Calculated properties

## oxygen vacancy close to the interface between amorphous SiO2 and (-201) β-Ga2O3, 1.0 Å into the β-Ga2O3 from interface 1, total charge +2, reaction: H in the O vacancy + H on a nearby anion → the vacancy + H2
HSE06 + transition-state theory with a kT/h prefactor results
remark: one path at one site in one model; not checked against measurements
decadic logarithm of the forward rate constant in 1/s, corrected for zero-point energy, at 125 °C: -4.1
decadic logarithm of the forward rate constant in 1/s, corrected for zero-point energy, at 400 °C: 3.1
log10 of the ZPE-corrected reverse rate constant in s⁻¹ at 125 °C: -3.7
log10 of the ZPE-corrected reverse rate constant in s⁻¹ at 400 °C: 3.3

## near-interface dangling-bond defect on a Si atom bonded to three O atoms, in SiO2 on (001) silicon (model 3), 3.6 Å into the amorphous SiO2 from interface 2, total charge 0, reaction: Si-H + NH3 → Si-NH2 + H2
HSE06 + transition-state theory with a kT/h prefactor results
remark: one path at one site in one model; an end point may not be fully relaxed; the reactants have a lower arrangement; not checked against measurements
decadic logarithm of the forward rate constant in 1/s, corrected for zero-point energy, at 125 °C: -2.7
decadic logarithm of the forward rate constant in 1/s, corrected for zero-point energy, at 400 °C: 3.9

## Si dangling bond back-bonded to two N and one O near the Si4O5N2/Si(001) interface, 1.9 Å into the amorphous Si4O5N2 from interface 1, total charge 0, reaction: Si• + H2S → Si-SH + H
HSE06 + transition-state theory with a kT/h prefactor results
remark: one path at one site in one model; not checked against measurements
decadic logarithm of the forward rate constant in 1/s, corrected for zero-point energy, at 125 °C: 7.1
decadic logarithm of the forward rate constant in 1/s, corrected for zero-point energy, at 400 °C: 9.7

## an N dangling bond (backed by three Al) near the interface of Al2O3 on Al0.25Ga0.75N(0001), 1.1 Å into the Al0.25Ga0.75N from interface 2, the N face, (000-1), of Al0.25Ga0.75N against Al2O3, total charge 0, reaction: N-H + H′2 → N-H′ + HH′
HSE06 + transition-state theory with a kT/h prefactor results
remark: one path at one site in one model; not checked against measurements
decadic logarithm of the forward rate constant in 1/s, corrected for zero-point energy, at 125 °C: -11.3
decadic logarithm of the forward rate constant in 1/s, corrected for zero-point energy, at 400 °C: -1.2
log10 of the ZPE-corrected reverse rate constant in s⁻¹ at 125 °C: -11.3
log10 of the ZPE-corrected reverse rate constant in s⁻¹ at 400 °C: -1.2

## a Si dangling bond (backed by three O) near the interface of SiO2 on Si0.5Ge0.5(001) strained to Si, 3.6 Å into the amorphous SiO2 from interface 2, total charge 0, reaction: Si-H + HF → Si-F + H2
r²SCAN + transition-state theory with a kT/h prefactor results
remark: one path at one site in one model; the reactants have a lower arrangement; not checked against measurements
decadic logarithm of the forward rate constant in 1/s, corrected for zero-point energy, at 125 °C: 0.0
decadic logarithm of the forward rate constant in 1/s, corrected for zero-point energy, at 400 °C: 5.5

## a Si dangling bond (backed by two C and one O) near the interface of SiO2 on 3C-SiC(001), 0.8 Å into the 3C-SiC from interface 2, total charge 0, reaction: Si• + H2 → Si-H + H
RPBE + transition-state theory with a kT/h prefactor results
remark: one path at one site in one model; the same calculation in HSE06 missed its lab check
decadic logarithm of the forward rate constant in 1/s, corrected for zero-point energy, at 125 °C: -6.0
decadic logarithm of the forward rate constant in 1/s, corrected for zero-point energy, at 400 °C: 1.9

## a-La2O3/a-HfO2 interface with a nearby oxygen vacancy, 1.3 Å into the amorphous HfO2 from interface 1, total charge +1, reaction: H in the O vacancy → the vacancy + H on a nearby anion
HISS + transition-state theory with a kT/h prefactor results
remark: one path at one site in one model; not checked against measurements
decadic logarithm of the forward rate constant in 1/s, corrected for zero-point energy, at 125 °C: -21.7
decadic logarithm of the forward rate constant in 1/s, corrected for zero-point energy, at 400 °C: -7.3

## near-interfacial In DB backed by one O and two P in the HfO2/InP(001) heterostructure (In-terminated substrate), 0.9 Å into the InP from interface 2, the lower cation-terminated (001) face of InP against HfO2, total charge 0, reaction: In-H → bare In + H in a nearby bond
HISS + transition-state theory with a kT/h prefactor results
remark: one path at one site in one model; the bonds that change differ from those named; not checked against measurements
decadic logarithm of the forward rate constant in 1/s, corrected for zero-point energy, at 125 °C: -13.0
decadic logarithm of the forward rate constant in 1/s, corrected for zero-point energy, at 400 °C: -2.2